First-principles data

Calculations on the reaction MoH2(Cp)* → MoH2* + (Cp)* on Si-terminated Mo5Si3(110) with rev-vdW-DF2 (remark: the saddle has no imaginary mode on a rigid slab; the barrier may be far too high, as the path may not begin at the reactant's lowest pose) yield a dTS(Mo-C), breaking bond of 3.77 Å, a net adsorbate charge at the transition state from Bader analysis of -0.81 e and a ZPE correction to Ea,fwd of -0.09 eV.